Simulation summary

1. orthorhombic SnSi3 (Fmm2, orthorhombic): GLLB-SC calculated band-gap energy 0.31 eV
2. Zr2MoWO10 (Cm): PBEsol E_f -2.58 eV/atom
3. rhombohedral Cd2STe (R3m, rhombohedral), neutral missing S atom (site 1 of 2), 32-site supercell, all Δμ = 0 relative to the elemental phases: PBE+D4 (remark: doubtful: it includes the strain energy of another functional's geometry) defect formation energy 2.64 eV
4. BiSbSTe2, P incorporated on the Te sublattice (next to 2 Bi and 1 Sb) in a sheet, dopant: P, 25%: PBEsol (remark: doubtful) work function 5.09 eV
5. monoclinic Mg3STe2 (C2/m, monoclinic): r2SCAN (remark: doubtful) m_e* 0.27 m_0
6. β-MgCl2 (P-3m1, trigonal), sheet, thickness of 4 layers: PBE0@PBE ionization potential (IP) 9.43 eV
7. ZrNBr, S incorporated on the Br sublattice in a sheet, dopant: S, 12.5%: PBE (remark: doubtful) work function 6.26 eV
8. PbSnO2 (P4mm), sheet, 3 layers: rev-vdW-DF2 energy of cleavage 0.66 J/m^2
9. rhombohedral MgBi2TiS6 (R3, rhombohedral): PBEsol cell length a 6.689 Å, length of lattice vector c 17.13 Å
10. LaRhSi3 (I4mm), (100) surface, 4.2 Å film: optB88-vdW (remark: doubtful) D(E) averaged from about 0.2 eV below to about 0.2 eV above E_F 0.712 states/eV per atom
11. monoclinic InGaSe2 (Cm, monoclinic), sheet, thickness of 2 layers: PBE+D3(BJ) average nearest-neighbor distance 2.514 Å, vertical distance between the top and bottom atoms 13.32 Å, average layer spacing d_avg 8.167 Å
12. (1 0 0)-oriented orthorhombic SiSn surface (Imm2, orthorhombic), H-passivated thin film, t = 8.4 Å: PBEsol EA 3.50 eV